Computed values

Crystal & Symmetry & Method & Computed energy band gap [eV] \\
\hline
K6TaNbO16 & C2 & HSE06@PBE & 5.2 \\